Computed values

1. MoSrBa2O6 in No. 225: LDA (remark: doubtful) hole mass (harmonic mean over directions) 1.738 m_e
2. In4HgPd in No. 123: r2SCAN density of states within about 0.4 eV of the Fermi level 0.331 states/eV per atom
3. Sc2CoO in No. 166, -3% uniaxial strain along [0001]: HSE06 volume 13 Å³ per atom
4. PdTi4Hf2Sb in No. 6: PET-OMat-S (machine-learned potential) formation energy -0.3 eV per atom
5. P2Ir2O7 in No. 227: r2SCAN volume 11 Å³ per atom
6. CuGa2Te4 in Aem2: TM density of states within about 0.4 eV of the Fermi level 0.461 states/eV per atom
7. SnTe in No. 139: PBEsol density of states within about 0.2 eV of the Fermi level 0.255 states/eV per atom, mean Fermi velocity 6.982 10⁵ m/s
8. Cd2CuV in No. 123, on the lattice of VCuGa2: PBEsol (remark: doubtful: a control may not isolate what it is meant to, or may not be quite as described) shear modulus (Hill average) 76.79 GPa, Young's modulus (Hill average) 211.3 GPa, elastic constant C11 343.0 GPa, elastic constant C12 239.1 GPa, elastic constant C13 272.5 GPa, elastic constant C33 303.5 GPa
9. Cu3PO4 in No. 215: r2SCAN density of states within about 0.2 eV of the Fermi level 0.214 states/eV per atom
10. MoFeMn2O6 in No. 146: HSE06 (remark: doubtful: the run may have ended in a false, metastable or unconverged electronic or spin state) calculated band gap 0.7 eV
11. SiSe2 in Ibam, at 4 GPa: vdW-DF2 calculated band gap 1.5 eV [observed: SiSe2 (phase not stated) at ambient pressure: band gap 2.4 eV]
12. ordered Zr0.25Ti0.75Se3 in No. 8, +1% uniaxial strain along [100]: r²SCAN+D3(BJ) volume 22 Å³ per atom